Simulation summary

We ran MACE-MPA-0 (machine-learned potential) on HfNb5 (Cmmm) (at 7.5 GPa) and found that its volume is 18.1 Å³ per atom.
We ran DFT-PBEsol on ZnGe4O9 (C2) and found that its volume is 11.5 Å³ per atom.
We ran PET-OMat-S (machine-learned potential) on Zn5Hg2S5Te2 (R3m) and found that its volume is 24.7 Å³ per atom.
When ZnPtAgHf (I-4m2) is calculated with DFT (LDA), the volume is 16.0 Å³ per atom.
We ran PET-MAD-S 1.6 (machine-learned potential) on HgCd5SSe5 (R3) and found that its volume is 28.4 Å³ per atom.
When PdMgSrSi2 (I-4m2) is calculated with r2SCAN+D3(BJ)-ATM, the volume is 19.5 Å³ per atom.
When AlLiCs2Cl6 (Fm-3m) is calculated with DFT-PBEsol, the volume is 24.8 Å³ per atom.
When Sn3Ge3Se2Te4 (Cm) (4.5 GPa) is calculated with rVV10, the volume is 27.2 Å³ per atom.
We ran r2SCAN-L on In2Cu3Ag (P3m1) and found that its volume is 17.0 Å³ per atom.
We ran DFT-r2SCAN on Al2InB2N5 (Imm2) (-1.5% [001] uniaxial strain) and found that its volume is 9.2 Å³ per atom.
We ran PET-MAD-S 1.6+D3(BJ) (machine-learned potential) on BClBrI (P21/m) and found that its volume is 31.8 Å³ per atom.
When Tl2NaInF6 (I4/m) is calculated with DFT-PBEsol, the volume is 16.2 Å³ per atom.